clean W(110), reaction [C4H9S]* + HfI4 → I* + [C4H9S]HfI3 at a full inhibitor layer of butanethiol (bound by BuSH → C4H9S* + ½ H2; 6.1 per nm²), 1.48 nm² cell, gas at 10 Pa / transition-state theory on rev-vdW-DF2//r2SCAN+rVV10 (remark: not checked against measurements; an inhibitor lifts off the surface, over an unknown barrier; from a constrained structure, not a true saddle; the final products' energy is unknown; with estimated vibrations) / common logarithm of the net per-site reaction rate in s⁻¹ at 150 °C, competition from other reactions ignored: -46.6 / common logarithm of the net per-site reaction rate in s⁻¹ at 250 °C, competition from other reactions ignored: -38.1 / common logarithm of the net per-site reaction rate in s⁻¹ at 350 °C, competition from other reactions ignored: -32.3